First-principles data

Calculations on random substitution of nitrogen by fluorine in ditantalum nitride (Ta$_2$N) (space group P$\bar{3}$m1) (36% of N sites, equivalent to 12.1 per 100 total lattice sites, no thermal vibrations, isotropic average) with LDA + Kubo-Greenwood on PBEsol geometries (remark: the lattice partly rebuilt itself on relaxing; a cell changed shape, which a film might not allow) yield a residual electrical resistivity of 171 μΩ-cm and a ρ$_{res}$/c (c = defect concentration) of 14 μΩ cm per % of sites.

Calculations on a lutetium–vacancy defect pair ($\mathrm{Lu_{Hf}}$–$\mathrm{v_{O}}$) in monoclinic hafnium oxide (space group P2$_1$/c) (O site surrounded by 3 Hf atoms averaging 2.08 Å away, m$_{tot}$(q = 0) = 1 μB, m$_{tot}$(q = -1) = 0 μB) with r²SCAN (remark: the host also self-traps holes; such barriers missed their lab check, and real ones can be far lower) yield a classical barrier to hole trapping by the defect in charge state -1, from configuration-coordinate curves of 2.33 eV and a nonradiative hole capture barrier in the Marcus approximation, charge state -1 before capture of 2.40 eV.

Calculations on cleavage through a sheet of F on Si sites in the (001) plane of MoSi2 (space group I4/mmm) (C11b structure, 2.44 F per nm² or 1 per 4 primitive cells of the plane, neutral cell, cut between atomic planes 1.33 Å apart, with Si outermost on both sides) with r²SCAN yield a max. atomic magnetic moment (rigid opening displacement δ = 2.2 Å) of 0.13 μ_B and a largest local moment μ$_{max}$ in the unrelaxed, widely separated halves of 0.14 μ_B.

Calculations on a calcium–fluorine defect pair ($\mathrm{Ca_{Al}}$–$\mathrm{F_{O}}$) in alpha-alumina (space group R$\bar{3}$c) (charge +1, spin 1/2, about C1 symmetry, nucleus: O with 4 Al at 1.87 to 2.17 Å and 1 O at 2.12 Å, with the most spin) with DD-PBE0 on HSE06 geometries yield an a$_{iso}$(¹⁷O) of -66.5 MHz, an axial component of the ¹⁷O hyperfine tensor, (A∥ − A$_{iso}$)/2 of -83.4 MHz, an eQV_zz/h at the ¹⁷O nucleus of -8.77 MHz and a local spin population from Voronoi analysis of 0.505 electrons.